| Compound | Symmetry | System | Functional | Remark | Result |
|---|---|---|---|---|---|
| NaNCO | R3m | - | PBE | - | electron effective mass 0.65 electron masses |
| rhombohedral cadmium cyanamide | R-3m | - | LDA | without LO-TO splitting | highest zone-center phonon 2082 cm⁻¹ |
| NbSiAs | P4/nmm | -2.4% biaxial strain in the (001) plane | PBEsol | - | resistivity times mean free path, ρλ (along c) 79.12 10⁻¹⁶ Ω m²; energy relative to the unstrained cell 22.07 meV/atom; mean in-plane stress, positive in tension -9.671 GPa |
| ScCo2Si2 | I4/mmm | - | PBEsol | without LO-TO splitting | highest zone-center phonon 492 cm⁻¹ |
| cubic Pt7Sb | Fm-3m | - | r2SCAN | - | electrons' mean free path at 300 K 2.279 nm |
| tetragonal TiTaNbAl5 | P4/mmm | - | PBEsol | - | lowest optical phonon at the zone centre (negative if imaginary) 136.2 cm⁻¹ |
| HfZrN2 | P4/mmm | - | PBEsol | - | formation energy -1.90 eV per atom |
| tetragonal Al3Ag | P4/mmm | - | PET-OMAD-S (machine-learned potential) | - | formation energy -0.04 eV per atom |